First-principles data

compound  system  theory  remark  Bader charge of the attacked Zn [e]  Bader charge of the leaving O [e]  Bader charge of the molecule's attacking H [e]  Bader charge of the transferred H [e]
amorphous Zn2SiO4 network  reaction Zn-O + H2 → Zn-H + H-O of one molecule with one Zn-O bond, one representative 1.94 Å bond, the attacked zinc having 4 O neighbours and the leaving O having 1 Si and 2 Zn neighbours at 101° and 134° from the bond, at the transition state  r2SCAN+rVV10  a learned potential made the glass; other bonds change too; reducing the cations instead may be far more favourable  1.25  -1.45  -0.38  0.46